Relaxed structures from a DFT study of these cases:
- MoO2Cl2 adsorbed on chlorinated monoclinic HfO2(-111), with 2.3 terminal Cl and 6.9 bridging Cl per nm²
- the reaction Cl* + MoO2Cl2 → MoO2Cl3* (bound by one of its O in the place of that Cl) on chlorinated monoclinic HfO2(-111), with 2.3 terminal Cl and 6.9 bridging Cl per nm²

They can include metastable forms and reference structures, such as a clean host or a free molecule. Learned potentials proposed many of the starting structures, and made any amorphous part.

A slab (Cl26Hf36MoO62), relaxed in r2SCAN+rVV10 with the first 42 atoms held:
125
Lattice="11.8704 0 0 -4.9449 11.0328 0 0 0 30" pbc="T T F"
Cl 4.512 2.11 6
Cl -1.092 5.788 6.001
Cl 5.172 9.465 6
Cl -0.351 2.509 6.469
Cl 5.913 6.187 6.468
Cl 0.31 9.863 6.469
Cl 7.944 3.608 6.684
Cl 2.34 7.286 6.684
Cl -3.265 10.963 6.684
Cl 7.888 0.628 6.99
Cl 2.283 4.305 6.99
Cl -3.322 7.982 6.99
O 10.39 0.469 8.192
Hf 9.594 2.335 8.177
O 4.785 4.146 8.191
Hf 3.989 6.012 8.177
O -0.821 7.824 8.192
Hf -1.616 9.69 8.177
Hf 3.752 2.41 8.281
Hf -1.853 6.087 8.281
Hf 4.412 9.765 8.281
O 4.139 0.48 8.472
O -1.466 4.158 8.473
O 4.799 7.835 8.473
Hf 6.124 0.074 8.667
Hf 0.519 3.752 8.666
Hf 6.784 7.429 8.666
O 1.78 2.051 8.759
O 8.045 5.728 8.76
O 2.44 9.406 8.759
Hf 0.452 0.42 8.874
Hf 6.717 4.098 8.874
Hf 1.112 7.775 8.874
O 5.896 2.092 9.122
O 0.29 5.77 9.122
O 6.556 9.447 9.122
O -0.585 2.196 9.509
O 5.68 5.873 9.509
O 0.076 9.551 9.509
O 8.383 2.891 9.671
O 2.778 6.569 9.671
O -2.828 10.246 9.671
O 3.76 2.921 10.388
O -1.846 6.6 10.388
O 4.42 10.276 10.386
O 6.624 0.19 10.747
O 1.02 3.868 10.747
O 7.283 7.545 10.747
O 0.229 0.289 10.985
O 6.494 3.967 10.985
O 0.89 7.644 10.986
Hf 5.441 2.03 11.279
Hf -0.168 5.712 11.284
Hf 6.1 9.386 11.282
O 4.193 0.41 11.45
O -1.412 4.087 11.448
O 4.85 7.763 11.45
Hf -0.273 2.314 11.623
Hf 5.991 5.993 11.623
Hf 0.386 9.672 11.626
Hf 8.529 3.48 11.665
Hf 2.922 7.154 11.668
Hf -2.683 10.833 11.668
O 9.673 1.691 11.83
O 4.066 5.367 11.831
O -1.537 9.048 11.829
Hf 8.431 0.06 11.979
Hf 2.819 3.739 11.978
Hf -2.781 7.418 11.981
O 1.755 1.82 12.295
O 8.02 5.5 12.294
O 2.412 9.175 12.297
O 7.24 1.911 12.51
O 1.632 5.585 12.518
O -3.971 9.265 12.512
O 4.496 2.838 12.883
O -1.108 6.522 12.884
O 5.156 10.195 12.881
O -0.119 2.906 13.642
O 6.14 6.583 13.643
O 0.53 10.263 13.65
O 8.852 3.591 13.746
O 3.238 7.26 13.753
O -2.363 10.944 13.752
O 7.978 0.004 14.141
O 2.375 3.675 14.142
O -3.235 7.358 14.145
Hf 1.548 1.673 14.415
Hf 7.816 5.359 14.411
Hf 2.203 9.035 14.414
O 0.202 0.059 14.497
O 6.477 3.743 14.488
O 0.869 7.412 14.512
Hf 7.739 2.026 14.56
Hf 2.127 5.698 14.572
Hf -3.48 9.38 14.571
O 9.721 1.625 14.806
O 4.111 5.294 14.817
O -1.493 8.979 14.811
Hf 4.507 3.362 14.963
Hf -1.105 7.049 14.994
Hf 5.157 10.724 14.989
O 3.462 1.628 15.132
Hf -1.35 3.446 15.136
O -2.14 5.309 15.116
Hf 4.909 7.121 15.138
O 4.117 8.984 15.116
Hf -0.694 10.797 15.158
Cl 5.997 1.487 16.241
Cl 0.382 5.144 16.267
Cl 6.636 8.812 16.257
Cl 0.314 2.169 16.608
Cl 6.574 5.835 16.607
Cl 0.989 9.537 16.608
Cl 8.594 3.263 16.807
Cl 2.987 6.932 16.817
Cl -2.669 10.6 16.783
Cl 3.759 3.681 17.279
Cl -1.815 7.346 17.29
Cl 4.45 11.022 17.287
O 4.431 0.706 18.669
Cl 6.174 3.23 19.752
Mo 4.445 1.798 19.952
Cl 2.407 2.69 20.298
O 4.771 0.882 21.313

A slab (Cl26Hf36MoO62), relaxed in r2SCAN+rVV10 with the first 42 atoms held:
125
Lattice="11.8704 0 0 -4.9449 11.0328 0 0 0 30" pbc="T T F"
Cl 4.512 2.11 6
Cl -1.092 5.788 6.001
Cl 5.172 9.465 6
Cl -0.351 2.509 6.469
Cl 5.913 6.187 6.468
Cl 0.31 9.863 6.469
Cl 7.944 3.608 6.684
Cl 2.34 7.286 6.684
Cl -3.265 10.963 6.684
Cl 7.888 0.628 6.99
Cl 2.283 4.305 6.99
Cl -3.322 7.982 6.99
O 10.39 0.469 8.192
Hf 9.594 2.335 8.177
O 4.785 4.146 8.191
Hf 3.989 6.012 8.177
O -0.821 7.824 8.192
Hf -1.616 9.69 8.177
Hf 3.752 2.41 8.281
Hf -1.853 6.087 8.281
Hf 4.412 9.765 8.281
O 4.139 0.48 8.472
O -1.466 4.158 8.473
O 4.799 7.835 8.473
Hf 6.124 0.074 8.667
Hf 0.519 3.752 8.666
Hf 6.784 7.429 8.666
O 1.78 2.051 8.759
O 8.045 5.728 8.76
O 2.44 9.406 8.759
Hf 0.452 0.42 8.874
Hf 6.717 4.098 8.874
Hf 1.112 7.775 8.874
O 5.896 2.092 9.122
O 0.29 5.77 9.122
O 6.556 9.447 9.122
O -0.585 2.196 9.509
O 5.68 5.873 9.509
O 0.076 9.551 9.509
O 8.383 2.891 9.671
O 2.778 6.569 9.671
O -2.828 10.246 9.671
O 3.763 2.923 10.394
O -1.847 6.601 10.387
O 4.421 10.274 10.387
O 6.625 0.19 10.748
O 1.022 3.867 10.746
O 7.282 7.547 10.749
O 0.229 0.289 10.984
O 6.492 3.966 10.987
O 0.89 7.644 10.985
Hf 5.44 2.03 11.29
Hf -0.169 5.71 11.281
Hf 6.101 9.386 11.283
O 4.192 0.408 11.442
O -1.413 4.088 11.447
O 4.85 7.762 11.447
Hf -0.271 2.315 11.62
Hf 5.99 5.992 11.624
Hf 0.385 9.673 11.626
Hf 8.528 3.479 11.662
Hf 2.923 7.154 11.666
Hf -2.682 10.835 11.667
O 9.673 1.69 11.823
O 4.067 5.364 11.839
O -1.538 9.05 11.83
Hf 8.431 0.061 11.978
Hf 2.827 3.729 11.988
Hf -2.782 7.42 11.981
O 1.757 1.82 12.294
O 8.016 5.501 12.292
O 2.411 9.174 12.296
O 7.241 1.909 12.511
O 1.633 5.581 12.514
O -3.965 9.274 12.512
O 4.489 2.814 12.903
O -1.109 6.523 12.879
O 5.153 10.185 12.884
O -0.114 2.909 13.631
O 6.126 6.573 13.646
O 0.53 10.274 13.648
O 8.842 3.59 13.739
O 3.243 7.263 13.752
O -2.35 10.968 13.76
O 7.978 -0.001 14.138
O -3.243 7.362 14.141
O 2.375 3.675 14.166
Hf 1.545 1.681 14.417
Hf 7.805 5.357 14.409
Hf 2.198 9.041 14.41
O 0.207 0.057 14.496
O 6.47 3.731 14.507
O 0.869 7.42 14.502
Hf 7.74 2.021 14.561
Hf 2.119 5.707 14.555
Hf -3.478 9.384 14.574
O 9.726 1.619 14.777
O 4.095 5.29 14.847
O -1.491 8.982 14.792
Hf 4.506 3.367 15.021
Hf -1.11 7.051 14.986
Hf 5.155 10.721 14.989
Hf -1.357 3.449 15.116
O -2.15 5.312 15.1
Hf 4.901 7.12 15.147
O 4.102 8.981 15.138
O 3.428 1.649 15.237
Hf -0.705 10.806 15.155
Cl 6.007 1.435 16.241
Cl 0.366 5.141 16.223
Cl 6.63 8.819 16.252
Cl 0.298 2.156 16.592
Cl 6.585 5.849 16.602
Cl 0.962 9.504 16.609
Cl 8.613 3.253 16.782
Cl 2.992 6.883 16.839
Cl -2.657 10.555 16.799
O 4.18 3.662 17.039
Cl 9.384 0.006 17.276
Cl -1.817 7.331 17.279
O 3.765 1.51 18.671
Mo 4.002 3.152 18.794
Cl 1.927 4.144 18.876
Cl 6.274 3.432 19.045
Cl 3.968 3.461 21.099

A slab (Cl26Hf36MoO62), relaxed in r2SCAN+rVV10 with the first 42 atoms held:
125
Lattice="11.8704 0 0 -4.9449 11.0328 0 0 0 30" pbc="T T F"
Cl 4.512 2.11 6
Cl -1.092 5.788 6.001
Cl 5.172 9.465 6
Cl -0.351 2.509 6.469
Cl 5.913 6.187 6.468
Cl 0.31 9.863 6.469
Cl 7.944 3.608 6.684
Cl 2.34 7.286 6.684
Cl -3.265 10.963 6.684
Cl 7.888 0.628 6.99
Cl 2.283 4.305 6.99
Cl -3.322 7.982 6.99
O 10.39 0.469 8.192
Hf 9.594 2.335 8.177
O 4.785 4.146 8.191
Hf 3.989 6.012 8.177
O -0.821 7.824 8.192
Hf -1.616 9.69 8.177
Hf 3.752 2.41 8.281
Hf -1.853 6.087 8.281
Hf 4.412 9.765 8.281
O 4.139 0.48 8.472
O -1.466 4.158 8.473
O 4.799 7.835 8.473
Hf 6.124 0.074 8.667
Hf 0.519 3.752 8.666
Hf 6.784 7.429 8.666
O 1.78 2.051 8.759
O 8.045 5.728 8.76
O 2.44 9.406 8.759
Hf 0.452 0.42 8.874
Hf 6.717 4.098 8.874
Hf 1.112 7.775 8.874
O 5.896 2.092 9.122
O 0.29 5.77 9.122
O 6.556 9.447 9.122
O -0.585 2.196 9.509
O 5.68 5.873 9.509
O 0.076 9.551 9.509
O 8.383 2.891 9.671
O 2.778 6.569 9.671
O -2.828 10.246 9.671
O 3.761 2.921 10.388
O -1.846 6.6 10.388
O 4.42 10.276 10.386
O 6.624 0.19 10.747
O 1.02 3.868 10.746
O 7.283 7.545 10.747
O 0.229 0.29 10.985
O 6.494 3.967 10.985
O 0.89 7.645 10.986
Hf 5.441 2.03 11.279
Hf -0.168 5.712 11.284
Hf 6.099 9.386 11.283
O 4.193 0.41 11.45
O -1.411 4.087 11.448
O 4.85 7.764 11.451
Hf -0.273 2.314 11.623
Hf 5.992 5.993 11.623
Hf 0.386 9.672 11.627
Hf 8.529 3.48 11.665
Hf 2.921 7.154 11.668
Hf -2.683 10.833 11.668
O 9.673 1.692 11.829
O 4.066 5.367 11.831
O -1.538 9.047 11.829
Hf 8.431 0.061 11.979
Hf 2.819 3.738 11.978
Hf -2.781 7.418 11.981
O 1.755 1.819 12.296
O 8.02 5.5 12.294
O 2.412 9.175 12.298
O 7.241 1.911 12.51
O 1.632 5.585 12.517
O -3.971 9.265 12.512
O 4.496 2.838 12.884
O -1.108 6.522 12.884
O 5.155 10.196 12.88
O -0.118 2.907 13.642
O 6.141 6.583 13.643
O 8.853 3.592 13.746
O 0.53 10.262 13.65
O 3.238 7.258 13.752
O -2.363 10.944 13.751
O 7.978 0.004 14.141
O 2.375 3.675 14.142
O -3.235 7.358 14.145
Hf 1.548 1.673 14.415
Hf 7.816 5.359 14.411
Hf 2.203 9.035 14.415
O 0.202 0.059 14.497
O 6.477 3.743 14.489
O 0.869 7.412 14.512
Hf 7.74 2.026 14.56
Hf 2.127 5.698 14.571
Hf -3.48 9.38 14.571
O 9.722 1.625 14.805
O 4.111 5.294 14.821
O -1.494 8.979 14.811
Hf 4.507 3.362 14.965
Hf -1.104 7.049 14.995
Hf 5.157 10.725 14.989
O 3.461 1.628 15.133
Hf -1.35 3.446 15.136
O -2.139 5.309 15.116
Hf 4.91 7.12 15.137
O 4.119 8.984 15.11
Hf -0.694 10.797 15.159
Cl 5.997 1.486 16.239
Cl 0.384 5.143 16.269
Cl 6.634 8.815 16.258
Cl 0.312 2.167 16.609
Cl 6.576 5.837 16.607
Cl 0.988 9.537 16.608
Cl 8.594 3.262 16.805
Cl 2.986 6.939 16.814
Cl -2.671 10.6 16.782
Cl 3.761 3.674 17.283
Cl -1.813 7.346 17.291
Cl 4.437 11.022 17.283
O 4.454 0.658 18.656
Cl 6.21 3.184 19.711
Mo 4.488 1.747 19.941
Cl 2.449 2.626 20.321
O 4.844 0.832 21.293

A slab (Cl26Hf36MoO62), relaxed in r2SCAN+rVV10 with the first 42 atoms held:
125
Lattice="11.8704 0 0 -4.9449 11.0328 0 0 0 30" pbc="T T F"
Cl 4.512 2.11 6
Cl -1.092 5.788 6.001
Cl 5.172 9.465 6
Cl -0.351 2.509 6.469
Cl 5.913 6.187 6.468
Cl 0.31 9.863 6.469
Cl 7.944 3.608 6.684
Cl 2.34 7.286 6.684
Cl -3.265 10.963 6.684
Cl 7.888 0.628 6.99
Cl 2.283 4.305 6.99
Cl -3.322 7.982 6.99
O 10.39 0.469 8.192
Hf 9.594 2.335 8.177
O 4.785 4.146 8.191
Hf 3.989 6.012 8.177
O -0.821 7.824 8.192
Hf -1.616 9.69 8.177
Hf 3.752 2.41 8.281
Hf -1.853 6.087 8.281
Hf 4.412 9.765 8.281
O 4.139 0.48 8.472
O -1.466 4.158 8.473
O 4.799 7.835 8.473
Hf 6.124 0.074 8.667
Hf 0.519 3.752 8.666
Hf 6.784 7.429 8.666
O 1.78 2.051 8.759
O 8.045 5.728 8.76
O 2.44 9.406 8.759
Hf 0.452 0.42 8.874
Hf 6.717 4.098 8.874
Hf 1.112 7.775 8.874
O 5.896 2.092 9.122
O 0.29 5.77 9.122
O 6.556 9.447 9.122
O -0.585 2.196 9.509
O 5.68 5.873 9.509
O 0.076 9.551 9.509
O 8.383 2.891 9.671
O 2.778 6.569 9.671
O -2.828 10.246 9.671
O 3.763 2.923 10.394
O -1.845 6.602 10.385
O 4.421 10.274 10.385
O 6.624 0.188 10.749
O 1.022 3.867 10.746
O 7.282 7.548 10.748
O 0.23 0.292 10.984
O 6.491 3.965 10.986
O 0.89 7.645 10.986
Hf 5.44 2.029 11.288
Hf -0.168 5.711 11.281
Hf 6.1 9.386 11.281
O 4.192 0.409 11.442
O -1.412 4.087 11.444
O 4.849 7.762 11.445
Hf -0.272 2.317 11.624
Hf 5.99 5.991 11.621
Hf 0.385 9.674 11.63
Hf 8.53 3.481 11.66
Hf 2.922 7.154 11.666
Hf -2.683 10.839 11.667
O 9.674 1.69 11.828
O 4.066 5.362 11.842
O -1.538 9.052 11.831
Hf 8.431 0.059 11.977
Hf 2.826 3.73 11.987
Hf -2.78 7.422 11.976
O 1.753 1.824 12.298
O 8.017 5.502 12.284
O 2.409 9.173 12.303
O 7.244 1.911 12.505
O 1.631 5.58 12.513
O -3.965 9.276 12.505
O 4.489 2.811 12.903
O -1.113 6.52 12.878
O 5.156 10.188 12.88
O -0.118 2.914 13.644
O 6.124 6.573 13.64
O 8.854 3.593 13.74
O 3.243 7.253 13.75
O 0.527 10.277 13.656
O -2.35 10.975 13.761
O 7.982 0.002 14.135
O -3.241 7.361 14.136
O 2.381 3.677 14.165
Hf 1.544 1.683 14.423
Hf 7.815 5.358 14.399
Hf 2.195 9.038 14.416
O 0.202 0.064 14.491
Hf 7.744 2.026 14.548
O 6.474 3.739 14.489
O 0.861 7.42 14.493
Hf 2.115 5.707 14.557
Hf -3.481 9.385 14.566
O 9.725 1.625 14.8
O -1.493 8.984 14.786
O 4.091 5.288 14.883
Hf 4.516 3.363 15.015
Hf -1.111 7.055 14.987
Hf 5.154 10.723 14.986
Hf -1.354 3.448 15.138
O -2.142 5.311 15.111
Hf 4.904 7.12 15.14
O 4.107 8.982 15.117
Hf -0.71 10.809 15.165
O 3.425 1.654 15.255
Cl 6.022 1.442 16.214
Cl 6.62 8.813 16.241
Cl 0.383 5.138 16.254
Cl 0.314 2.162 16.611
Cl 6.619 5.855 16.577
Cl 0.946 9.515 16.615
Cl 8.59 3.256 16.804
Cl 2.944 6.939 16.801
Cl -2.703 10.529 16.769
O 4.253 3.669 17.048
Cl -1.806 7.337 17.282
Cl 4.442 11.021 17.278
Cl 3.995 1.33 18.721
O 2.1 3.987 18.683
Mo 3.722 3.642 18.803
Cl 4.835 5.589 19.26
Cl 3.88 3.263 21.092

A slab (Cl26Hf36MoO62), relaxed in r2SCAN+rVV10 with the first 42 atoms held:
125
Lattice="11.8704 0 0 -4.9449 11.0328 0 0 0 30" pbc="T T F"
Cl 4.512 2.11 6
Cl -1.092 5.788 6.001
Cl 5.172 9.465 6
Cl -0.351 2.509 6.469
Cl 5.913 6.187 6.468
Cl 0.31 9.863 6.469
Cl 7.944 3.608 6.684
Cl 2.34 7.286 6.684
Cl -3.265 10.963 6.684
Cl 7.888 0.628 6.99
Cl 2.283 4.305 6.99
Cl -3.322 7.982 6.99
O 10.39 0.469 8.192
Hf 9.594 2.335 8.177
O 4.785 4.146 8.191
Hf 3.989 6.012 8.177
O -0.821 7.824 8.192
Hf -1.616 9.69 8.177
Hf 3.752 2.41 8.281
Hf -1.853 6.087 8.281
Hf 4.412 9.765 8.281
O 4.139 0.48 8.472
O -1.466 4.158 8.473
O 4.799 7.835 8.473
Hf 6.124 0.074 8.667
Hf 0.519 3.752 8.666
Hf 6.784 7.429 8.666
O 1.78 2.051 8.759
O 8.045 5.728 8.76
O 2.44 9.406 8.759
Hf 0.452 0.42 8.874
Hf 6.717 4.098 8.874
Hf 1.112 7.775 8.874
O 5.896 2.092 9.122
O 0.29 5.77 9.122
O 6.556 9.447 9.122
O -0.585 2.196 9.509
O 5.68 5.873 9.509
O 0.076 9.551 9.509
O 8.383 2.891 9.671
O 2.778 6.569 9.671
O -2.828 10.246 9.671
O 3.761 2.921 10.389
O -1.846 6.6 10.388
O 4.42 10.276 10.387
O 6.624 0.19 10.747
O 1.02 3.868 10.746
O 7.283 7.545 10.747
O 0.229 0.289 10.985
O 6.494 3.967 10.985
O 0.89 7.645 10.986
Hf 5.441 2.03 11.279
Hf -0.168 5.712 11.284
Hf 6.1 9.386 11.283
O 4.193 0.41 11.449
O -1.412 4.087 11.449
O 4.85 7.764 11.451
Hf -0.273 2.314 11.623
Hf 5.992 5.993 11.623
Hf 0.386 9.672 11.627
Hf 8.529 3.48 11.664
Hf 2.922 7.155 11.668
Hf -2.683 10.833 11.668
O 9.673 1.692 11.829
O 4.066 5.367 11.832
O -1.538 9.047 11.829
Hf 8.431 0.061 11.979
Hf 2.819 3.738 11.978
Hf -2.781 7.418 11.981
O 1.755 1.819 12.295
O 8.02 5.5 12.294
O 2.412 9.175 12.298
O 7.24 1.911 12.51
O 1.632 5.585 12.518
O -3.971 9.265 12.512
O 4.496 2.838 12.884
O -1.108 6.522 12.884
O 5.155 10.194 12.881
O -0.119 2.907 13.642
O 6.14 6.583 13.643
O 8.852 3.591 13.746
O 0.53 10.263 13.651
O 3.239 7.259 13.752
O -2.362 10.944 13.751
O 7.978 0.004 14.141
O 2.375 3.675 14.142
O -3.235 7.358 14.144
Hf 1.548 1.673 14.415
Hf 7.815 5.359 14.411
Hf 2.203 9.035 14.415
O 0.202 0.06 14.497
O 6.477 3.743 14.488
O 0.869 7.413 14.512
Hf 7.739 2.027 14.559
Hf 2.127 5.698 14.571
Hf -3.48 9.38 14.57
O 9.721 1.624 14.806
O 4.111 5.294 14.82
O -1.493 8.979 14.812
Hf 4.507 3.362 14.964
Hf -1.105 7.049 14.994
Hf 5.157 10.724 14.988
O 3.462 1.627 15.134
Hf -1.35 3.446 15.137
O -2.14 5.309 15.117
Hf 4.909 7.121 15.137
O 4.118 8.984 15.113
Hf -0.695 10.796 15.16
Cl 5.998 1.488 16.239
Cl 0.383 5.144 16.268
Cl 6.635 8.811 16.256
Cl 0.312 2.168 16.608
Cl 6.575 5.835 16.607
Cl 0.989 9.537 16.609
Cl 8.595 3.262 16.807
Cl 2.986 6.936 16.815
Cl -2.673 10.599 16.781
Cl 3.758 3.676 17.281
Cl -1.814 7.346 17.291
Cl 4.448 11.023 17.285
O 4.448 0.67 18.647
Cl 6.163 3.204 19.745
Mo 4.447 1.755 19.936
Cl 2.393 2.615 20.279
O 4.783 0.837 21.292

A slab (Cl26Hf36MoO62), relaxed in r2SCAN+rVV10 with the first 42 atoms held:
125
Lattice="11.8704 0 0 -4.9449 11.0328 0 0 0 30" pbc="T T F"
Cl 4.512 2.11 6
Cl -1.092 5.788 6.001
Cl 5.172 9.465 6
Cl -0.351 2.509 6.469
Cl 5.913 6.187 6.468
Cl 0.31 9.863 6.469
Cl 7.944 3.608 6.684
Cl 2.34 7.286 6.684
Cl -3.265 10.963 6.684
Cl 7.888 0.628 6.99
Cl 2.283 4.305 6.99
Cl -3.322 7.982 6.99
O 10.39 0.469 8.192
Hf 9.594 2.335 8.177
O 4.785 4.146 8.191
Hf 3.989 6.012 8.177
O -0.821 7.824 8.192
Hf -1.616 9.69 8.177
Hf 3.752 2.41 8.281
Hf -1.853 6.087 8.281
Hf 4.412 9.765 8.281
O 4.139 0.48 8.472
O -1.466 4.158 8.473
O 4.799 7.835 8.473
Hf 6.124 0.074 8.667
Hf 0.519 3.752 8.666
Hf 6.784 7.429 8.666
O 1.78 2.051 8.759
O 8.045 5.728 8.76
O 2.44 9.406 8.759
Hf 0.452 0.42 8.874
Hf 6.717 4.098 8.874
Hf 1.112 7.775 8.874
O 5.896 2.092 9.122
O 0.29 5.77 9.122
O 6.556 9.447 9.122
O -0.585 2.196 9.509
O 5.68 5.873 9.509
O 0.076 9.551 9.509
O 8.383 2.891 9.671
O 2.778 6.569 9.671
O -2.828 10.246 9.671
O 3.761 2.921 10.388
O -1.846 6.599 10.388
O 4.419 10.275 10.388
O 6.624 0.19 10.747
O 1.019 3.868 10.746
O 7.283 7.545 10.747
O 0.229 0.289 10.985
O 6.495 3.966 10.985
O 0.891 7.645 10.985
Hf 5.441 2.031 11.281
Hf -0.168 5.711 11.284
Hf 6.098 9.387 11.284
O 4.193 0.41 11.452
O -1.413 4.087 11.451
O 4.852 7.764 11.453
Hf -0.274 2.314 11.622
Hf 5.993 5.993 11.623
Hf 0.387 9.671 11.624
Hf 8.527 3.478 11.667
Hf 2.922 7.155 11.668
Hf -2.683 10.832 11.667
O 9.672 1.692 11.826
O 4.066 5.368 11.83
O -1.538 9.047 11.828
Hf 8.43 0.062 11.983
Hf 2.82 3.74 11.977
Hf -2.782 7.417 11.982
O 1.756 1.819 12.293
O 8.019 5.499 12.296
O 2.415 9.174 12.298
O 7.239 1.908 12.516
O 1.632 5.587 12.517
O -3.972 9.263 12.516
O 4.498 2.844 12.883
O -1.108 6.523 12.883
O 5.156 10.199 12.883
O -0.119 2.903 13.639
O 6.141 6.581 13.645
O 0.537 10.261 13.644
O 8.846 3.587 13.748
O -2.367 10.94 13.749
O 3.239 7.259 13.752
O 7.974 0.002 14.148
O 2.372 3.678 14.139
O -3.235 7.357 14.147
Hf 1.545 1.675 14.41
Hf 7.813 5.355 14.415
Hf 2.208 9.032 14.414
O 0.207 0.056 14.506
O 6.474 3.738 14.495
O 0.869 7.415 14.513
Hf 7.736 2.023 14.573
Hf 2.127 5.699 14.572
Hf -3.479 9.377 14.572
O 9.721 1.621 14.796
O 4.11 5.297 14.818
O -1.493 8.979 14.808
Hf 4.503 3.365 14.969
Hf -1.105 7.048 14.993
Hf 5.16 10.724 14.992
O 3.464 1.628 15.11
Hf -1.353 3.444 15.134
O -2.139 5.308 15.11
Hf 4.913 7.119 15.14
O 4.126 8.982 15.11
Hf -0.693 10.799 15.139
Cl 5.978 1.492 16.264
Cl 0.38 5.144 16.267
Cl 6.643 8.818 16.269
Cl 0.309 2.165 16.604
Cl 6.569 5.833 16.61
Cl 0.978 9.539 16.609
Cl 8.597 3.261 16.795
Cl 2.983 6.945 16.813
Cl -2.633 10.613 16.801
Cl 3.697 3.664 17.267
Cl -1.821 7.346 17.287
Cl 4.427 11.026 17.28
O 6.42 3.365 19.075
Cl 4.41 0.821 19.414
Mo 5.268 2.78 20.148
Cl 3.764 4.365 20.689
O 6.1 2.424 21.555

A slab (Cl26Hf36MoO62), relaxed in r2SCAN+rVV10 with the first 42 atoms held:
125
Lattice="11.8704 0 0 -4.9449 11.0328 0 0 0 32.5" pbc="T T F"
Cl 4.512 2.11 6
Cl -1.092 5.788 6.001
Cl 5.172 9.465 6
Cl -0.351 2.509 6.469
Cl 5.913 6.187 6.468
Cl 0.31 9.863 6.469
Cl 7.944 3.608 6.684
Cl 2.34 7.286 6.684
Cl -3.265 10.963 6.684
Cl 7.888 0.628 6.99
Cl 2.283 4.305 6.99
Cl -3.322 7.982 6.99
O 10.39 0.469 8.192
Hf 9.594 2.335 8.177
O 4.785 4.146 8.191
Hf 3.989 6.012 8.177
O -0.821 7.824 8.192
Hf -1.616 9.69 8.177
Hf 3.752 2.41 8.281
Hf -1.853 6.087 8.281
Hf 4.412 9.765 8.281
O 4.139 0.48 8.472
O -1.466 4.158 8.473
O 4.799 7.835 8.473
Hf 6.124 0.074 8.667
Hf 0.519 3.752 8.666
Hf 6.784 7.429 8.666
O 1.78 2.051 8.759
O 8.045 5.728 8.76
O 2.44 9.406 8.759
Hf 0.452 0.42 8.874
Hf 6.717 4.098 8.874
Hf 1.112 7.775 8.874
O 5.896 2.092 9.122
O 0.29 5.77 9.122
O 6.556 9.447 9.122
O -0.585 2.196 9.509
O 5.68 5.873 9.509
O 0.076 9.551 9.509
O 8.383 2.891 9.671
O 2.778 6.569 9.671
O -2.828 10.246 9.671
O 3.763 2.923 10.394
O -1.846 6.602 10.384
O 4.42 10.274 10.385
O 6.624 0.188 10.749
O 1.023 3.866 10.746
O 7.281 7.548 10.747
O 0.23 0.292 10.983
O 6.491 3.965 10.985
O 0.89 7.645 10.986
Hf 5.441 2.029 11.287
Hf -0.168 5.711 11.281
Hf 6.101 9.386 11.28
O 4.192 0.409 11.443
O -1.411 4.087 11.443
O 4.848 7.762 11.445
Hf -0.272 2.317 11.624
Hf 5.99 5.991 11.621
Hf 0.385 9.674 11.631
Hf 8.53 3.481 11.66
Hf 2.922 7.154 11.667
Hf -2.683 10.839 11.666
O 9.674 1.691 11.828
O 4.066 5.362 11.844
O -1.538 9.052 11.83
Hf 8.432 0.058 11.977
Hf 2.824 3.73 11.986
Hf -2.78 7.422 11.976
O 1.753 1.824 12.298
O 8.017 5.503 12.284
O 2.409 9.173 12.304
O 7.245 1.912 12.504
O 1.63 5.58 12.513
O -3.965 9.276 12.505
O 4.49 2.812 12.903
O -1.114 6.519 12.878
O 5.156 10.189 12.878
O -0.116 2.915 13.645
O 6.123 6.572 13.64
O 8.856 3.594 13.739
O 3.242 7.251 13.749
O 0.527 10.277 13.656
O -2.35 10.976 13.761
O 7.983 0.002 14.134
O -3.243 7.361 14.137
O 2.382 3.677 14.163
Hf 1.544 1.683 14.423
Hf 7.817 5.359 14.4
Hf 2.194 9.037 14.418
O 0.202 0.065 14.49
Hf 7.746 2.026 14.547
O 6.474 3.74 14.488
O 0.86 7.419 14.492
Hf 2.115 5.707 14.558
Hf -3.482 9.385 14.566
O 9.726 1.625 14.8
O -1.494 8.985 14.785
O 4.089 5.288 14.89
Hf 4.516 3.362 15.01
Hf -1.111 7.056 14.988
Hf 5.154 10.723 14.985
Hf -1.352 3.448 15.139
O -2.14 5.311 15.112
Hf 4.905 7.119 15.14
O 4.109 8.981 15.112
Hf -0.71 10.81 15.165
O 3.424 1.655 15.255
Cl 6.024 1.443 16.21
Cl 6.619 8.814 16.241
Cl 0.385 5.137 16.258
Cl 0.315 2.162 16.612
Cl 6.621 5.856 16.577
Cl 0.943 9.516 16.616
Cl 8.59 3.256 16.804
Cl 2.937 6.949 16.796
Cl -2.706 10.528 16.766
O 4.262 3.665 17.049
Cl -1.81 7.34 17.28
Cl 4.439 11.021 17.276
Cl 4.01 1.307 18.71
O 2.121 3.939 18.729
Mo 3.752 3.625 18.807
Cl 4.805 5.614 19.248
Cl 4.023 3.237 21.082
